[HSE06 on r²SCAN geometries] low-density non-crystalline InGaZnO₄ (mass density 4.75 g/cm³), In atom (bonded to 5 O; 3.59 Å from the defect) at an O vacancy holding one H (charge +1; as H on metal; the missing O was bonded to 2 In and 1 Zn; nearest metals In at 1.7 Å, In at 2.4 Å, Ga at 3.1 Å, Zn at 3.3 Å and In at 3.6 Å) (remark: such values missed their lab check, which had only other elements; a learned potential made the glass): C_Q(¹¹⁵In) = 372 MHz